At the rev-vdW-DF2 level, P adatoms on the ferromagnetic Ni(111) face (most favorable site, 2.1 P atoms nm⁻²) shows a largest displacement of a host atom of 0.06 Å and a strain energy of the host lattice of 0.05 eV.